Calculated properties

LAK on r2SCAN geometries run on amorphous InGaZnO_x (In/Ga/Zn molar ratio 4/1/1), In atom (bonded to 6 O at 2.07 to 2.31 Å), quenched structure 1, no defects (remark: such values missed their lab check, which had only other elements; a learned potential made the glass) finished: ¹¹⁵In quadrupolar coupling constant C_Q = -200 MHz
LAK on r2SCAN geometries run on amorphous InGaZnO4 (cooled at 3 K/ps), In atom (neighbours O at 2.04, 2.16, 2.19, 2.23, 2.24 and 2.63 Å; nearest metal In at 3.22 Å; 2.28 Å from the defect) at interstitial H (charge +1; as a hydroxyl; nearest metals In at 2.3 Å, Zn at 2.4 Å, Zn at 2.4 Å, Ga at 2.7 Å and In at 2.8 Å) (remark: such values missed their lab check, which had only other elements; a learned potential made the glass; includes a lasting rearrangement of the glass) finished: ¹¹⁵In quadrupolar coupling constant C_Q = 251 MHz, quadrupolar asymmetry parameter η_Q = 0.69
LAK on r2SCAN geometries run on amorphous indium zinc oxide with an atomic In:Zn ratio of 5:1, In atom (bonded to 6 O; to 5 O without the defect; 2.92 Å from the defect) at interstitial H (charge -1; as a hydroxyl; nearest metals Zn at 2.5 Å, In at 2.6 Å, In at 2.8 Å, In at 2.9 Å and In at 2.9 Å) (remark: such values missed their lab check, which had only other elements; a learned potential made the glass; it may ionize in a larger cell; metals trap two of the electrons, and in HSE06 such forms are almost never as stable as charge +1; includes a lasting rearrangement of the glass) finished: ¹¹⁵In quadrupolar coupling constant C_Q = -196 MHz
LAK on r2SCAN geometries run on amorphous In-Ga oxide (In:Ga = 3:1), In atom (bonded to 6 O at 2.07 to 2.39 Å), defect-free, quenched sample 1 (remark: such values missed their lab check, which had only other elements; a learned potential made the glass) finished: ¹¹⁵In quadrupolar coupling constant C_Q = -254 MHz
r2SCAN run on amorphous InGaZnO_x (In/Ga/Zn molar ratio 4/2/3), In atom (with a share of the trapped electrons; neighbours O at 2.06, 2.21 and 2.24 Å; nearest metal In at 2.84 Å; 4.22 Å from the defect) at interstitial H (charge -1; as a hydroxyl; nearest metals Zn at 2.4 Å, In at 2.6 Å, In at 2.6 Å, In at 3.0 Å and In at 3.0 Å) (remark: such values missed their lab check, which had only other elements; a learned potential made the glass; it may ionize in a larger cell; metals trap two of the electrons, and in HSE06 such forms are almost never as stable as charge +1; includes a lasting rearrangement of the glass) finished: ¹¹⁵In quadrupolar coupling constant C_Q = -382 MHz, quadrupolar asymmetry parameter η_Q = 0.71
r2SCAN run on amorphous InGaZnO_x (In/Ga/Zn molar ratio 5/1/6), In atom (bonded to 6 O at 2.10 to 2.35 Å) (the lower in coupling of 2 such), quenched structure 2, no defects (remark: such values missed their lab check, which had only other elements; a learned potential made the glass) finished: ¹¹⁵In quadrupolar coupling constant C_Q = 192 MHz, quadrupolar asymmetry parameter η_Q = 0.73
LAK on r2SCAN geometries run on amorphous InGaZnO_x (In/Ga/Zn molar ratio 2/1/1), In atom (bonded to 6 O; 3.94 Å from the defect) at an O vacancy holding one H (charge +1; as H on metal; the missing O was bonded to 2 Ga and 1 Zn; nearest metals Ga at 1.9 Å, Zn at 1.9 Å, Ga at 2.4 Å, Ga at 2.4 Å and Ga at 3.4 Å) (remark: such values missed their lab check, which had only other elements; a learned potential made the glass) finished: ¹¹⁵In quadrupolar coupling constant C_Q = -178 MHz
r2SCAN run on In2O3 (amorphous), In atom (bonded to 5 O at 2.04 to 2.18 Å), quenched structure 2, no defects (remark: such values missed their lab check, which had only other elements; a learned potential made the glass) finished: ¹¹⁵In quadrupolar coupling constant C_Q = 265 MHz, quadrupolar asymmetry parameter η_Q = 0.40
LAK on r2SCAN geometries run on amorphous indium gallium oxide with an atomic In:Ga ratio of 1:1, In atom (bonded to 5 O at 2.04 to 2.16 Å) (the lower in coupling of 2 such), quenched structure 4, no defects (remark: such values missed their lab check, which had only other elements; a learned potential made the glass; the sign means little, as η is near 1) finished: ¹¹⁵In quadrupolar coupling constant C_Q = -176 MHz
r2SCAN run on amorphous InGaZnO_x (In/Ga/Zn molar ratio 3/1/2), In atom (bonded to 5 O; 2.83 Å from the defect) at interstitial H (charge -1; as H on metal; nearest metals Zn at 1.7 Å, In at 1.9 Å, In at 2.8 Å, Zn at 3.0 Å and Zn at 3.2 Å) (remark: such values missed their lab check, which had only other elements; a learned potential made the glass; usually not the lowest form at this charge; includes a lasting rearrangement of the glass; the sign means little, as η is near 1) finished: ¹¹⁵In quadrupolar coupling constant C_Q = 127 MHz, quadrupolar asymmetry parameter η_Q = 0.93
HSE06 on r2SCAN geometries run on amorphous InGaZnO_x (In/Ga/Zn molar ratio 10/1/1), In atom (bonded to 6 O at 2.15 to 2.26 Å), quenched structure 3, no defects (remark: such values missed their lab check, which had only other elements; a learned potential made the glass) finished: ¹¹⁵In quadrupolar coupling constant C_Q = -140 MHz
HSE06 on r2SCAN geometries run on amorphous indium zinc oxide with an atomic In:Zn ratio of 1:1, In atom (bonded to 5 O; to 6 O without the defect; 2.47 Å from the defect) at an O vacancy (charge +2; the missing O was bonded to 2 In and 2 Zn; nearest metals Zn at 2.3 Å, In at 2.5 Å, In at 2.7 Å, Zn at 3.1 Å and Zn at 3.2 Å) (remark: such values missed their lab check, which had only other elements; a learned potential made the glass) finished: ¹¹⁵In quadrupolar coupling constant C_Q = -238 MHz
r2SCAN run on amorphous In-Ga-Zn oxide (In:Ga:Zn = 5:1:3), In atom (neighbours O at 2.04, 2.11, 2.22 and 2.23 Å; H at 1.84 Å; nearest metal In at 3.14 Å; 1.84 Å from the defect) at an O vacancy holding one H (charge -1; as H on metal; the missing O was bonded to 2 In, 1 Ga and 1 Zn; nearest metals In at 1.8 Å, In at 1.9 Å, In at 2.7 Å, In at 3.3 Å and Ga at 3.6 Å) (remark: such values missed their lab check, which had only other elements; a learned potential made the glass; it may ionize in a larger cell; metals trap two of the electrons, and in HSE06 such forms are almost never as stable as charge +1) finished: ¹¹⁵In quadrupolar coupling constant C_Q = 275 MHz, quadrupolar asymmetry parameter η_Q = 0.57
r2SCAN with semicore states run on amorphous In-Ga-Zn oxide (In:Ga:Zn = 1:2:1), In atom (bonded to 5 O at 2.06 to 2.37 Å), defect-free, quenched sample 2 (remark: such values missed their lab check, which had only other elements; a learned potential made the glass) finished: ¹¹⁵In quadrupolar coupling constant C_Q = -262 MHz
HSE06 on r2SCAN geometries run on amorphous In-Ga-Zn oxide (In:Ga:Zn = 1:1:2), In atom (bonded to 6 O; 3.88 Å from the defect) at interstitial H (charge -1; as H on metal; nearest metals Ga at 1.6 Å, Zn at 2.1 Å, Ga at 2.6 Å, Zn at 2.7 Å and Ga at 3.1 Å) (remark: such values missed their lab check, which had only other elements; a learned potential made the glass; usually not the lowest form at this charge) finished: ¹¹⁵In quadrupolar coupling constant C_Q = 275 MHz
HSE06 on r2SCAN geometries run on amorphous In-Ga-Zn oxide (In:Ga:Zn = 1:4:1), In atom (bonded to 5 O; 3.18 Å from the defect) at interstitial H (charge +1; as a hydroxyl; nearest metals In at 2.5 Å, In at 2.7 Å, Ga at 3.0 Å, In at 3.2 Å and In at 3.3 Å) (remark: such values missed their lab check, which had only other elements; a learned potential made the glass) finished: ¹¹⁵In quadrupolar coupling constant C_Q = -202 MHz